Calculated properties

Formula; Space group; Case; Method; Remark; Result
silicon-I; -; F–Zn complex (F_i–Zn_Si), N↑ − N↓ equivalent to 2 μB at q = +1 and 1 μB at q = 0; HSE; "the spin is unsure; from an extrapolated curve; such values missed their lab check"; "relaxation energy in charge state +1, from the equilibrium geometry of charge state 0 0.15 eV; electron–phonon coupling strength (Huang–Rhys factor) in charge state +1, from the geometry of charge state 0 11"
monoclinic gallium oxide; -; vacancy–N complex (VO–NO), O sites: CN = 3 to Ga, d_avg = 1.91 Å, and CN = 4 to Ga, d_avg = 2.01 Å, M = 0 μB (q = +1), 1 μB (q = 0), metastable at q = +1; HISS; "one charge is never the lowest (negative U); such values missed their lab check"; relaxation energy in charge state +1, from the equilibrium geometry of charge state 0 1.98 eV
α-quartz silica; P3221, trigonal; Na–Ge complex (Na_i–Ge_Si), spin state with total moment 0 μB for defect charge +1 and 1 μB for defect charge 0, metastable form of the defect at charge 0; DD-r2SCAN; "one charge is never the lowest (negative U); such values missed their lab check"; "relaxation energy in charge state +1, from the equilibrium geometry of charge state 0 2.85 eV; electron–phonon coupling strength (Huang–Rhys factor) in charge state +1, from the geometry of charge state 0 98; effective phonon energy at charge +1, +1/0 configuration coordinate 26 meV; effective phonon energy at charge 0, +1/0 configuration coordinate 30 meV; emission FWHM at 0 K for hole capture in charge state 0 0.74 eV"
wurtzite AlN; P63mc; Ag on Al's site, net spin 2 μB at charge 0 and 1 μB at charge -1; HSE; such values missed their lab check; "relaxation energy in charge state 0, from the equilibrium geometry of charge state -1 0.50 eV; electron–phonon coupling strength (Huang–Rhys factor) in charge state 0, from the geometry of charge state -1 7.8; effective phonon energy at charge 0, 0/-1 configuration coordinate 50 meV; relaxation energy in charge state -1, from the equilibrium geometry of charge state 0 0.53 eV; electron–phonon coupling strength (Huang–Rhys factor) in charge state -1, from the geometry of charge state 0 8.0; effective phonon energy at charge -1, 0/-1 configuration coordinate 52 meV"
monoclinic HfO2; P21/c; Y on Hf's site next to a vacancy of O, on the O site with 3 Hf neighbours at a mean 2.08 Å, net spin 0 μB at charge +1 and 1 μB at charge 0, in a metastable form at charge 0; HISS; such values missed their lab check; "relaxation energy in charge state +1, from the equilibrium geometry of charge state 0 1.38 eV; electron–phonon coupling strength (Huang–Rhys factor) in charge state +1, from the geometry of charge state 0 43; effective phonon energy at charge +1, +1/0 configuration coordinate 28 meV; relaxation energy in charge state 0, from the equilibrium geometry of charge state +1 1.41 eV; electron–phonon coupling strength (Huang–Rhys factor) in charge state 0, from the geometry of charge state +1 42; effective phonon energy at charge 0, +1/0 configuration coordinate 29 meV"